With PBEsol on HSE06 geometries, we obtain for a mercury atom occupying a magnesium lattice site in rocksalt magnesium monoxide (charge +2, spin 1, about Oh symmetry, nucleus: Mg with 6 O at 2.05 to 2.16 Å, 3.05 Å from the atom with the most spin, mean of 12 alike) (remark: the sign means little, as η is near 1) a magnesium-25 quadrupole coupling constant eQV_zz/h of 2.13 MHz.